Simulation summary

Crystal; Symmetry; Case; Theory; Remark; Result
Bi₂Sr₂O₅; P2₁/m, No. 11; Ge replacing Bi (Ge_Bi) (site 2 of 2), substituted fraction x = 1/8; r2SCAN; -; energy of substitution -0.51 eV
CoV₃Hf₂; R3̄m, No. 166; -; r2SCAN+rVV10+SOC; -; electronic density of states near the Fermi level (within about 0.4 eV) 0.890 states/eV per atom
Sc3Pd2Zn3; P-62m; (10-10) surface, 11.9 Å film; HSE06; doubtful: it includes the strain energy of another functional's geometry; specific surface energy 1.60 J/m^2
NaBaScSi2O7; P21/m; neutral O vacancy (site 3 of 5), 24-atom cell, from the pure elements; PBEsol; -; defect formation energy 5.81 eV